{"compound": "IrPS", "space_group": "P213", "method": "r2SCAN meta-GGA", "ΔEf [eV per atom]": -0.9}
{"compound": "SrPd2Pt2Ag", "space_group": "Imm2", "method": "r2SCAN meta-GGA", "ΔEf [eV per atom]": -0.5}
{"compound": "Pd7Tl", "space_group": "I4/mmm", "method": "HSE06 hybrid DFT", "ΔEf [eV per atom]": -0.2}
{"compound": "AgAuSn8", "space_group": "C222", "method": "MACE-MPA-0 (machine-learned potential)", "ΔEf [eV per atom]": 0.0}
{"compound": "Y4ZnGa3", "space_group": "P4/mmm", "method": "rev-vdW-DF2", "remark": "doubtful: it includes the strain energy of another functional's geometry", "ΔEf [eV per atom]": -0.6}
{"compound": "RbTaSe2", "space_group": "P-6m2", "method": "RPA@r2SCAN", "ΔEf [eV per atom]": -1.1}
{"compound": "CsZnSb", "space_group": "P63/mmc", "method": "HSE06 hybrid DFT", "remark": "doubtful: it includes the strain energy of another functional's geometry", "ΔEf [eV per atom]": -0.5}
{"compound": "Ge2Bi2S5", "space_group": "P-3m1", "method": "HSE06 hybrid DFT", "remark": "doubtful: it includes the strain energy of another functional's geometry", "ΔEf [eV per atom]": -0.2}
{"compound": "ZnTl2Se4", "space_group": "P-42m", "method": "DFT-LDA", "remark": "doubtful: it includes the strain energy of another functional's geometry", "ΔEf [eV per atom]": -0.3}
{"compound": "InNiSn", "space_group": "P4/nmm", "method": "MS-B86bl", "remark": "doubtful: it includes the strain energy of another functional's geometry", "ΔEf [eV per atom]": -0.1}
{"compound": "Bi2TiO5", "space_group": "Cmc21", "method": "DFT-LDA", "ΔEf [eV per atom]": -2.1}
{"compound": "Hf6ZrTiPd4", "space_group": "I4mm", "method": "SCAN", "remark": "doubtful: it includes the strain energy of another functional's geometry", "ΔEf [eV per atom]": -0.6}